First-principles data

Q: What does PBEsol ΔSCF on r2SCAN+rVV10 geometries give for an O atom (in ClMoO2; bonded to Mo, and to W of the surface; one of 2 alike) of reacted MoO2Cl2 (split into ClMoO2 (on W) and Cl (on W)) on bare W(110) surface (coverage 0.88 per nm²) (remark: its lab check passed, but had no case like this; other products may be lower)?
A: The O 1s binding energy (referenced to the Fermi level, calibrated to one measured line) is 530.23 eV.